HfFeF6 (No. 2)
functional: r2SCAN+U
conduction-band effective mass: 24.00 mₑ

CaInAlS4 (Cmcm)
functional: r²SCAN
conduction-band effective mass: 0.32 mₑ

SnAgGeO5 (No. 15)
functional: r²SCAN
conduction-band effective mass: 10.00 mₑ

K3AlAs2 (P-1)
functional: r2SCAN+rVV10
conduction-band effective mass: 0.27 mₑ